NiHf2C [Cmcm], (001) slab, film thickness 8.4 Å | r2SCAN meta-GGA | E_surf 2.68 J m-2
Cd2Zn2S3Se [Fmm2], As substituting for S (site 2 of 2), 1 in 12 | HSE06 hybrid DFT (remark: doubtful: it includes the strain energy of another functional's geometry) | substitution energy 2.36 eV